Simulation summary

r2SCAN with half a core hole predicts that an O atom (neighbours Ga at 1.81 Å (which has 4 O), In at 2.05 Å (5 O), In at 2.13 Å (6 O)) in amorphous InGaZnO4 generated with a cooling rate of 3 K/ps (quenched structure 7, no defects, broadening of 1 eV, energy axis shifted so the ZnO peak matches experiment) (remark: such values missed their lab check; a learned potential made the glass) has an O K-edge XANES onset energy at σ = 0.25 Mb of 531.84 eV, a center of gravity of the O K-edge absorption from 528 to 548 eV of 538.77 eV, an energy of the 1st of 2 peaks in the oxygen K-edge X-ray absorption spectrum of 536.3 eV and an energy position of oxygen K-edge XANES peak 2 of 2 of 539.6 eV.
r2SCAN with a full core hole predicts that an O atom (neighbours Zn at 1.94 Å (which has 4 O), Zn at 2.00 Å (5 O), Zn at 2.04 Å (4 O), Zn at 2.17 Å (5 O)) in amorphous indium gallium zinc oxide with an atomic ratio of In:Ga:Zn = 2:1:3 (quenched structure 7, no defects, broadening of 1 eV, energy axis shifted so the ZnO peak matches experiment) (remark: such values missed their lab check; a learned potential made the glass) has an O K-edge XANES onset energy at σ = 0.25 Mb of 531.82 eV, a center of gravity of the O K-edge absorption from 528 to 548 eV of 538.37 eV, an energy of the 1st of 4 peaks in the oxygen K-edge X-ray absorption spectrum of 534.8 eV, an energy position of oxygen K-edge XANES peak 2 of 4 of 538.0 eV, an E_peak (O K-edge absorption, peak 3 of 4) of 540.6 eV and an oxygen K-edge absorption peak energy (4th of 4 peaks) of 544.3 eV.